{"formula": "KCdP", "sg": "P63/mmc, hexagonal", "xc": "DFT-r2SCAN", "remark": "without LO-TO splitting", "top optical phonon [cm-1]": 276}
{"formula": "Ca2HgSi", "sg": "Fm-3m, cubic", "xc": "MACE-MPA-0 (machine-learned potential)", "remark": "without LO-TO splitting", "top optical phonon [cm-1]": 179}
{"formula": "HgP2", "sg": "P-3m1", "xc": "r2SCAN+rVV10", "volume [Å³/atom]": 22.9}
{"formula": "Sc3Zr", "sg": "Pm-3m", "xc": "DFT-r2SCAN", "remark": "without LO-TO splitting", "top optical phonon [cm-1]": 209}